Compound; Space group; Case; Functional; Remark; Substitution energy [eV]
Pt9RuMg2; P4/mmm, no. 123; Pd incorporated on the Ru sublattice, 1 out of 4; PBEsol; doubtful; -0.52